Relaxed structures from a DFT study of the reaction SiCl3* → SiCl2* + Cl* (decomposition of an adsorbed fragment; the group's Cl moves to a surface Si atom that is two bonds from its site, and its Si atom bonds to a surface Si atom that is two bonds from its site) at the two atoms of one dimer (Si-SiCl3 and Si-Cl) on otherwise clean Si(001)-2×1

They can include metastable forms and reference structures, such as a clean host or a free molecule. Learned potentials proposed many of the starting structures, and made any amorphous part.

A slab (Cl4H34Si113), relaxed in r2SCAN+rVV10 with the first 64 atoms held:
151
Lattice="15.3748 0 0 0 15.3748 0 0 0 25" pbc="T T F"
H 1.922 0.789 6
H 5.766 0.789 6
H 9.609 0.789 6
H 13.453 0.789 6
H 1.922 3.055 6
H 5.766 3.055 6
H 9.609 3.055 6
H 13.453 3.055 6
H 1.922 4.633 6
H 5.766 4.633 6
H 9.609 4.633 6
H 13.453 4.633 6
H 1.922 6.899 6
H 5.766 6.899 6
H 9.609 6.899 6
H 13.453 6.899 6
H 1.922 8.476 6
H 5.766 8.476 6
H 9.609 8.476 6
H 13.453 8.476 6
H 1.922 10.742 6
H 5.766 10.742 6
H 9.609 10.742 6
H 13.453 10.742 6
H 1.922 12.32 6
H 5.766 12.32 6
H 9.609 12.32 6
H 13.453 12.32 6
H 1.922 14.586 6
H 5.766 14.586 6
H 9.609 14.586 6
H 13.453 14.586 6
Si 1.922 1.922 6.968
Si 5.766 1.922 6.968
Si 9.609 1.922 6.968
Si 13.453 1.922 6.968
Si 1.922 5.766 6.968
Si 5.766 5.766 6.968
Si 9.609 5.766 6.968
Si 13.453 5.766 6.968
Si 1.922 9.609 6.968
Si 5.766 9.609 6.968
Si 9.609 9.609 6.968
Si 13.453 9.609 6.968
Si 1.922 13.453 6.968
Si 5.766 13.453 6.968
Si 9.609 13.453 6.968
Si 13.453 13.453 6.968
Si 0 1.922 8.327
Si 3.844 1.922 8.327
Si 7.687 1.922 8.327
Si 11.531 1.922 8.327
Si 0 5.766 8.327
Si 3.844 5.766 8.327
Si 7.687 5.766 8.327
Si 11.531 5.766 8.327
Si 0 9.609 8.327
Si 3.844 9.609 8.327
Si 7.687 9.609 8.327
Si 11.531 9.609 8.327
Si 0 13.453 8.327
Si 3.844 13.453 8.327
Si 7.687 13.453 8.327
Si 11.531 13.453 8.327
Si 15.313 0 9.68
Si 3.896 3.847 9.684
Si 7.654 3.848 9.685
Si 15.345 3.842 9.691
Si 11.564 3.851 9.701
Si 3.865 7.681 9.679
Si 7.643 7.684 9.685
Si 11.576 7.674 9.665
Si 15.334 7.684 9.67
Si 3.889 11.537 9.669
Si 7.655 11.532 9.67
Si 11.592 11.544 9.674
Si 15.353 11.537 9.683
Si 3.871 15.371 9.697
Si 7.65 15.372 9.707
Si 11.538 15.368 9.702
Si 1.892 0.005 10.941
Si 1.943 3.845 10.945
Si 1.903 7.688 10.942
Si 9.622 7.653 10.917
Si 1.945 11.536 10.939
Si 9.624 11.558 10.906
Si 9.595 3.871 10.973
Si 9.59 15.357 11.017
Si 13.43 -0.001 11.141
Si 5.781 3.854 11.145
Si 5.742 7.673 11.128
Si 13.455 7.679 11.111
Si 5.769 11.54 11.112
Si 13.476 11.547 11.138
Si 13.462 3.837 11.151
Si 5.759 15.362 11.165
Si 9.706 9.608 12.132
Si 1.917 1.924 12.274
Si 9.628 1.946 12.288
Si 1.92 5.768 12.273
Si 9.579 5.792 12.322
Si 1.941 9.614 12.263
Si 9.59 13.405 12.343
Si 1.908 13.458 12.267
Si 5.744 1.928 12.548
Si 13.464 5.774 12.535
Si 5.743 9.613 12.485
Si 13.504 9.602 12.499
Si 13.442 1.912 12.561
Si 5.759 5.774 12.575
Si 5.756 13.424 12.576
Si 13.432 13.461 12.564
Si 7.866 9.596 13.506
Si 11.469 9.618 13.684
Si 0.099 1.812 13.806
Si 11.409 1.888 13.819
Si 3.727 2.037 13.816
Si 7.782 1.965 13.776
Si 3.728 5.658 13.815
Si 11.428 5.763 13.77
Si 0.105 5.881 13.806
Si 0.123 9.497 13.787
Si 3.75 9.722 13.802
Si 3.717 13.341 13.805
Si 11.399 13.469 13.835
Si 0.091 13.573 13.802
Si 7.773 5.827 13.876
Si 7.754 13.318 13.908
Si 2.848 0.002 14.542
Si 0.977 3.845 14.539
Si 2.855 7.695 14.538
Si 0.973 11.539 14.517
Si 8.71 15.347 14.587
Si 10.846 7.729 14.917
Si 10.849 3.847 15.016
Si 8.435 3.867 15.022
Si 8.445 7.857 14.979
Si 8.462 11.301 15.008
Si 10.861 11.473 14.981
Si 10.919 15.372 15.169
Si 0.625 0.002 15.27
Si 3.197 3.849 15.275
Si 0.629 7.696 15.268
Si 3.186 11.53 15.255
H 11.355 3.877 16.418
H 11.395 11.396 16.372
Si 7.839 9.562 16.562
Cl 11.652 7.764 16.832
Cl 5.787 9.506 16.819
Cl 7.658 3.813 16.946
Cl 8.69 9.58 18.43

A slab (Cl4H32Si113), relaxed in r2SCAN+rVV10 with the first 64 atoms held:
149
Lattice="15.3748 0 0 0 15.3748 0 0 0 25" pbc="T T F"
H 1.922 0.789 6
H 5.766 0.789 6
H 9.609 0.789 6
H 13.453 0.789 6
H 1.922 3.055 6
H 5.766 3.055 6
H 9.609 3.055 6
H 13.453 3.055 6
H 1.922 4.633 6
H 5.766 4.633 6
H 9.609 4.633 6
H 13.453 4.633 6
H 1.922 6.899 6
H 5.766 6.899 6
H 9.609 6.899 6
H 13.453 6.899 6
H 1.922 8.476 6
H 5.766 8.476 6
H 9.609 8.476 6
H 13.453 8.476 6
H 1.922 10.742 6
H 5.766 10.742 6
H 9.609 10.742 6
H 13.453 10.742 6
H 1.922 12.32 6
H 5.766 12.32 6
H 9.609 12.32 6
H 13.453 12.32 6
H 1.922 14.586 6
H 5.766 14.586 6
H 9.609 14.586 6
H 13.453 14.586 6
Si 1.922 1.922 6.968
Si 5.766 1.922 6.968
Si 9.609 1.922 6.968
Si 13.453 1.922 6.968
Si 1.922 5.766 6.968
Si 5.766 5.766 6.968
Si 9.609 5.766 6.968
Si 13.453 5.766 6.968
Si 1.922 9.609 6.968
Si 5.766 9.609 6.968
Si 9.609 9.609 6.968
Si 13.453 9.609 6.968
Si 1.922 13.453 6.968
Si 5.766 13.453 6.968
Si 9.609 13.453 6.968
Si 13.453 13.453 6.968
Si 0 1.922 8.327
Si 3.844 1.922 8.327
Si 7.687 1.922 8.327
Si 11.531 1.922 8.327
Si 0 5.766 8.327
Si 3.844 5.766 8.327
Si 7.687 5.766 8.327
Si 11.531 5.766 8.327
Si 0 9.609 8.327
Si 3.844 9.609 8.327
Si 7.687 9.609 8.327
Si 11.531 9.609 8.327
Si 0 13.453 8.327
Si 3.844 13.453 8.327
Si 7.687 13.453 8.327
Si 11.531 13.453 8.327
Si 15.313 0 9.679
Si 3.899 3.848 9.683
Si 7.659 3.848 9.687
Si 15.346 3.843 9.689
Si 11.562 3.851 9.703
Si 3.863 7.681 9.678
Si 7.639 7.683 9.681
Si 11.572 7.674 9.666
Si 15.333 7.685 9.668
Si 3.891 11.537 9.669
Si 7.659 11.532 9.672
Si 11.593 11.544 9.675
Si 15.354 11.537 9.683
Si 3.872 15.371 9.696
Si 7.65 15.372 9.707
Si 11.534 15.368 9.706
Si 1.893 0.005 10.939
Si 1.944 3.848 10.941
Si 1.902 7.689 10.941
Si 9.615 7.652 10.915
Si 1.947 11.537 10.939
Si 9.628 11.556 10.913
Si 9.597 3.871 10.982
Si 9.587 15.357 11.025
Si 13.43 -0.001 11.138
Si 13.463 3.839 11.149
Si 5.784 3.854 11.145
Si 5.739 7.671 11.124
Si 13.455 7.68 11.108
Si 5.771 11.539 11.112
Si 13.478 11.546 11.137
Si 5.759 15.362 11.162
Si 9.702 9.603 12.133
Si 1.918 1.926 12.267
Si 9.621 1.948 12.303
Si 1.92 5.769 12.27
Si 9.574 5.794 12.328
Si 1.941 9.615 12.263
Si 1.911 13.459 12.266
Si 9.59 13.399 12.354
Si 5.745 1.927 12.545
Si 13.47 5.776 12.533
Si 5.741 9.609 12.481
Si 13.507 9.602 12.497
Si 13.45 1.913 12.557
Si 5.762 5.776 12.574
Si 5.757 13.425 12.574
Si 13.44 13.461 12.56
Si 7.86 9.59 13.504
Si 11.474 9.613 13.681
Si 0.105 1.815 13.803
Si 11.424 1.884 13.818
Si 3.727 2.036 13.807
Si 7.772 1.969 13.788
Si 3.73 5.657 13.809
Si 11.437 5.774 13.764
Si 0.108 5.882 13.807
Si 0.124 9.498 13.787
Si 3.752 9.72 13.799
Si 3.72 13.34 13.804
Si 11.415 13.473 13.834
Si 0.095 13.573 13.802
Si 7.769 5.831 13.884
Si 7.751 13.317 13.912
Si 2.852 0.001 14.538
Si 0.984 3.847 14.537
Si 2.859 7.693 14.535
Si 0.975 11.539 14.517
Si 8.699 15.349 14.584
Si 10.848 7.732 14.923
Si 10.843 11.475 14.93
Si 8.44 3.872 15.024
Si 10.832 3.852 14.951
Si 8.446 7.859 14.983
Si 8.46 11.297 15.003
Si 10.911 15.371 15.154
Si 0.629 0.005 15.265
Si 3.207 3.847 15.27
Si 0.636 7.697 15.265
Si 3.189 11.528 15.251
Si 7.843 9.564 16.565
Cl 11.656 7.769 16.836
Cl 5.79 9.514 16.817
Cl 7.7 3.816 16.962
Cl 8.688 9.587 18.435

A slab (Cl4H32Si113), relaxed in r2SCAN+rVV10 with the first 64 atoms held:
149
Lattice="15.3748 0 0 0 15.3748 0 0 0 25" pbc="T T F"
H 1.922 0.789 6
H 5.766 0.789 6
H 9.609 0.789 6
H 13.453 0.789 6
H 1.922 3.055 6
H 5.766 3.055 6
H 9.609 3.055 6
H 13.453 3.055 6
H 1.922 4.633 6
H 5.766 4.633 6
H 9.609 4.633 6
H 13.453 4.633 6
H 1.922 6.899 6
H 5.766 6.899 6
H 9.609 6.899 6
H 13.453 6.899 6
H 1.922 8.476 6
H 5.766 8.476 6
H 9.609 8.476 6
H 13.453 8.476 6
H 1.922 10.742 6
H 5.766 10.742 6
H 9.609 10.742 6
H 13.453 10.742 6
H 1.922 12.32 6
H 5.766 12.32 6
H 9.609 12.32 6
H 13.453 12.32 6
H 1.922 14.586 6
H 5.766 14.586 6
H 9.609 14.586 6
H 13.453 14.586 6
Si 1.922 1.922 6.968
Si 5.766 1.922 6.968
Si 9.609 1.922 6.968
Si 13.453 1.922 6.968
Si 1.922 5.766 6.968
Si 5.766 5.766 6.968
Si 9.609 5.766 6.968
Si 13.453 5.766 6.968
Si 1.922 9.609 6.968
Si 5.766 9.609 6.968
Si 9.609 9.609 6.968
Si 13.453 9.609 6.968
Si 1.922 13.453 6.968
Si 5.766 13.453 6.968
Si 9.609 13.453 6.968
Si 13.453 13.453 6.968
Si 0 1.922 8.327
Si 3.844 1.922 8.327
Si 7.687 1.922 8.327
Si 11.531 1.922 8.327
Si 0 5.766 8.327
Si 3.844 5.766 8.327
Si 7.687 5.766 8.327
Si 11.531 5.766 8.327
Si 0 9.609 8.327
Si 3.844 9.609 8.327
Si 7.687 9.609 8.327
Si 11.531 9.609 8.327
Si 0 13.453 8.327
Si 3.844 13.453 8.327
Si 7.687 13.453 8.327
Si 11.531 13.453 8.327
Si 15.31 0.002 9.68
Si 3.907 3.846 9.689
Si 7.668 3.846 9.695
Si 15.349 3.844 9.689
Si 11.569 3.852 9.704
Si 3.859 7.681 9.679
Si 7.634 7.687 9.679
Si 11.572 7.675 9.667
Si 15.325 7.683 9.675
Si 3.899 11.539 9.673
Si 7.664 11.533 9.676
Si 11.604 11.541 9.668
Si 15.366 11.535 9.679
Si 3.868 15.372 9.696
Si 7.627 15.371 9.696
Si 11.526 15.368 9.701
Si 1.889 0.005 10.939
Si 1.947 3.847 10.942
Si 1.897 7.689 10.942
Si 9.61 7.659 10.907
Si 1.953 11.536 10.942
Si 9.645 11.552 10.904
Si 9.611 3.861 10.994
Si 9.562 15.346 10.994
Si 13.42 0.009 11.134
Si 5.737 7.676 11.124
Si 13.445 7.673 11.124
Si 13.488 11.537 11.124
Si 5.777 11.551 11.122
Si 5.796 3.846 11.158
Si 13.469 3.847 11.151
Si 5.748 15.364 11.17
Si 9.704 9.606 12.139
Si 1.915 1.925 12.268
Si 9.593 1.915 12.3
Si 1.915 5.768 12.271
Si 9.59 5.803 12.325
Si 1.939 9.613 12.266
Si 9.538 13.401 12.323
Si 1.909 13.46 12.268
Si 5.739 9.614 12.481
Si 13.505 9.604 12.503
Si 13.459 13.46 12.529
Si 5.761 1.922 12.57
Si 13.444 1.921 12.56
Si 5.757 5.778 12.572
Si 13.445 5.767 12.561
Si 5.771 13.435 12.594
Si 7.857 9.613 13.506
Si 11.473 9.603 13.693
Si 0.102 1.821 13.806
Si 7.783 1.816 13.838
Si 3.726 2.033 13.809
Si 11.416 2.023 13.828
Si 3.725 5.662 13.809
Si 11.403 5.714 13.806
Si 0.101 5.882 13.81
Si 0.123 9.497 13.791
Si 3.75 9.723 13.803
Si 3.721 13.349 13.804
Si 11.421 13.408 13.761
Si 0.094 13.573 13.805
Si 7.758 5.87 13.892
Si 7.779 13.438 13.923
Si 2.84 0.003 14.54
Si 0.984 3.851 14.542
Si 2.856 7.698 14.54
Si 0.972 11.538 14.521
Si 10.492 0.013 14.567
Si 8.697 3.838 14.591
Si 10.864 7.709 14.933
Si 10.797 11.471 14.946
Si 8.465 7.889 14.986
Si 8.394 11.349 14.994
Si 10.916 3.87 15.233
Si 3.186 11.535 15.249
Si 0.615 0.007 15.268
Si 3.208 3.848 15.27
Si 0.631 7.696 15.27
Si 8.287 15.349 15.264
Si 7.827 9.592 16.559
Cl 5.771 9.502 16.793
Cl 11.623 11.514 16.849
Cl 11.651 7.73 16.852
Cl 8.648 9.607 18.438
